r2SCAN run on trigonal Mg₄Rh₂Ag₃ [P3̄m1], Ag_Rh[0] center, 36-atom supercell finished: D(E) averaged from about 0.4 eV below to about 0.4 eV above EF = 0.299 states/eV per atom
PBEsol run on tetragonal MgRuCo₂C [P4/mmm] finished: D(E) averaged from about 0.4 eV below to about 0.4 eV above EF = 0.960 states/eV per atom, spin polarization P close to the Fermi level = -41.08 %, largest local spin magnetic moment μ_spin = 0.834 Bohr magnetons
HISS run on rhombohedral Mg₃Ag₄Al [R3̄m], V_Ag[0] center (14-fold site), 32-atom supercell finished: D(E) averaged from about 0.4 eV below to about 0.4 eV above EF = 0.242 states/eV per atom
r2SCAN run on rhombohedral CaAuAl₄Ge₂ [R3̄m], Cᵢ[0] center, 32-atom supercell finished: D(E) averaged from about 0.4 eV below to about 0.4 eV above EF = 0.224 states/eV per atom
HSE06 run on cubic Mg₂Pt₆B [Fm3̄m], Ag_Mg center, 1/8 substitution finished: D(E) averaged from about 0.4 eV below to about 0.4 eV above EF = 0.412 states/eV per atom
GAM run on Sn6As2Se3S [P-1] finished: D(E) averaged from about 0.4 eV below to about 0.4 eV above EF = 0.407 states/eV per atom
r²SCAN+rVV10 run on B2 TiRu [Pm-3m], Au substituting for Ti, 1 in 16 finished: D(E) averaged from about 0.4 eV below to about 0.4 eV above EF = 0.347 states/eV per atom
PBEsol run on Y2NiN2 [I4/mmm], Co substituting for Ni, 1 in 5 finished: D(E) averaged from about 0.4 eV below to about 0.4 eV above EF = 0.359 states/eV per atom, spin polarization P close to the Fermi level = -22.35 %, cell spin magnetic moment = 1.231 Bohr magnetons, largest local spin magnetic moment μ_spin = 1.133 Bohr magnetons
HSE06 run on NbW3Se5Te3 [P3m1], neutral Se vacancy (site 1 of 5), 36-atom cell finished: D(E) averaged from about 0.4 eV below to about 0.4 eV above EF = 0.215 states/eV per atom
optB88-vdW run on cubic Sc₃AlO [Pm3̄m] finished: D(E) averaged from about 0.4 eV below to about 0.4 eV above EF = 0.671 states/eV per atom
HSEsol run on tetragonal Co₂ZrSi₂ [I4/mmm], Al_Co center, 1/10 substitution finished: D(E) averaged from about 0.4 eV below to about 0.4 eV above EF = 0.331 states/eV per atom
optB88-vdW run on triclinic TaReS₄ [P1̄], Cl_S center (site 3 of 4), 1/24 substitution finished: D(E) averaged from about 0.4 eV below to about 0.4 eV above EF = 0.272 states/eV per atom
r²SCAN+D3(BJ)+SOC run on tetragonal MgWPt₂ [P4/mmm], Pt_Mg[0] center, 32-atom supercell finished: D(E) averaged from about 0.4 eV below to about 0.4 eV above EF = 0.445 states/eV per atom
HISS run on tetragonal CuInSn₂ [P4/mmm], Ga_In center, 12.5% Ga-doped (remark: doubtful: the k-mesh, or the interpolation on it, may be too coarse) finished: D(E) averaged from about 0.4 eV below to about 0.4 eV above EF = 0.309 states/eV per atom
mBEEF run on trigonal SrInAlGe₂ [P3m1], Tl_Al center, 1/9 substitution finished: D(E) averaged from about 0.4 eV below to about 0.4 eV above EF = 0.117 states/eV per atom
r²SCAN+SOC run on Ca2LaAl9 [R-3m], Sr substituting for Ca, 1 in 8 finished: D(E) averaged from about 0.4 eV below to about 0.4 eV above EF = 0.414 states/eV per atom
PBEsol run on cubic HfMn₄In [F4̄3m] finished: D(E) averaged from about 0.4 eV below to about 0.4 eV above EF = 1.267 states/eV per atom, spin polarization P close to the Fermi level = 26.11 %, largest local spin magnetic moment μ_spin = 0.506 Bohr magnetons
r2SCAN run on Hf5Ga2N3 [R-3m] finished: D(E) averaged from about 0.4 eV below to about 0.4 eV above EF = 0.311 states/eV per atom
OFR2 run on rhombohedral YZrP₂ [R3̄m] finished: D(E) averaged from about 0.4 eV below to about 0.4 eV above EF = 0.371 states/eV per atom
r²SCAN+rVV10 run on NbSn₃S₈, two-dimensional (2D) nanosheet finished: D(E) averaged from about 0.4 eV below to about 0.4 eV above EF = 0.199 states/eV per atom
PBEsol run on tetragonal Au₃Cu₂Ge [P4/mmm], Pb_Ge center, 1/4 substitution finished: D(E) averaged from about 0.4 eV below to about 0.4 eV above EF = 0.316 states/eV per atom
HSE06 run on tetragonal Y₄SiAs₂Se [I4̄m2] finished: D(E) averaged from about 0.4 eV below to about 0.4 eV above EF = 0.119 states/eV per atom
LDA run on Sc4Rh2CoPd [C2/m] finished: D(E) averaged from about 0.4 eV below to about 0.4 eV above EF = 0.593 states/eV per atom
optB88-vdW run on cubic Sr₄Ag [Pm3̄m] finished: D(E) averaged from about 0.4 eV below to about 0.4 eV above EF = 0.954 states/eV per atom